BEEF-vdW gives trigonal CoBr2 (space group No. 164) an elastic tensor component C33 of 16.1 GPa, an elastic tensor component C44 of 3.1 GPa and an elastic tensor component C66 of 15.9 GPa.
LDA gives monoclinic BiBa6B3S12 (space group No. 14) a heat of formation of -1.5 eV/atom.
r²SCAN predicts that cubic KB6 (space group No. 221) has a heat of formation of -0.1 eV/atom.
r2SCAN+rVV10 predicts that orthorhombic PbBr2 has a binding energy per atom relative to free atoms of 3.08 eV/atom. Experiment gives it a cohesive energy of 167.6 kcal/mol (298 K).